Compound, System, Theory, Remark, "Ru 3d5/2 binding energy (referenced to the Fermi level, calibrated to one measured line) [eV]", Ru 3d5/2 BE shift from the substrate signal [eV]
clean Ru(0001), "surface Ru atom (bonded to 9 Ru, and to O of the adsorbate; level with the adsorbate-free surface's top heavy atom; one of 5 alike) beside reacted MeSO3H (split into CH3O2S (on Ru) and OH (on Ru)), coverage 0.99 per nm²", RPBE ΔSCF on r2SCAN+rVV10 geometries, "its lab check passed, but had no case like this; other products may be lower", 279.80, -0.20